DFT results

Pd at the Cu(111)/C-terminated 3C-SiC(-1-1-1) coincidence interface, most stable solute position, Γ = 1/0.72 atoms/nm², 13:9 interface supercell, twisted by 13.9°, SiC lattice strained -1.4% and -1.4% | r2SCAN (remark: an idealized interface, with no sites tried inside the SiC) | closest Pd-Cu separation at the solute atom: 2.53 Å | Bader partial charge of the Pd impurity atom: -0.44 e | Hirshfeld magnetic moment of the Pd solute: 0.00 Bohr magnetons | palladium solute atomic volume from Voronoi analysis: 11.9 Å3